DFT results

r2SCAN meta-GGA gives GaCr3S5 (P1) a K/μ of 1.55, a longitudinal wave velocity of 4.97 km/s, a shear wave velocity of 2.93 km/s, an average acoustic velocity of 3.24 km/s, a Debye temperature of 361 K and a κ_L,min of 0.84 W m-1 K-1.